Calculated properties

baddeleyite-type hafnia, complex formed by an interstitial copper atom and a lanthanum-on-hafnium substitution, in the q = -2 charge state
functional: r²SCAN
q_Bader(Hf) for one atom 2.7 Å from the defect center (higher of 2 distinct values at this distance): 2.57 e
Bader effective charge of an individual Hf atom at a distance of 2.8 Å from the defect center: 2.55 e
Bader effective charge of an individual O atom at a distance of 3.2 Å from the defect center: -1.28 e
Bader effective charge of an individual O atom at a distance of 3.3 Å from the defect center: -1.35 e
Bader effective charge of an individual O atom at a distance of 3.4 Å from the defect center: -1.35 e
Bader effective charge of an individual O atom at a distance of 3.5 Å from the defect center: -1.35 e